First-principles data

## c-HfO$_2$ (111) slab in vacuum (Fm-3m, 5 cation layers), at +3% biaxial strain, bare, held to its symmetry
one-shot HSE06 on r2SCAN+rVV10 orbitals and geometries results
remark: not checked against measurements; keeps its phase only while its symmetry is held; the k-mesh can miss a band edge
ionization energy averaged over both surfaces: 7.62 eV
electron affinity referenced to the mean vacuum level of the two surfaces: 2.04 eV
calculated band gap (counting any surface states): 5.59 eV

## unsupported (111) nanosheet comprising 5 cationic layers of orthorhombic Pca21-Hf$_{0.5}$Zr$_{0.5}$O$_2$, polar axis c, Hf and Zr in alternate planes, with 1 × (3 O replaced by 2 N) on each face per 45 Å² cell
one-shot HSE06 on r2SCAN+rVV10 orbitals and geometries results
remark: this method missed its lab check; the k-mesh can miss a band edge
IE from the bulk valence band edge (P⁺ face): 6.66 eV
bulk-referenced ionization potential of the negatively polarized surface: 7.95 eV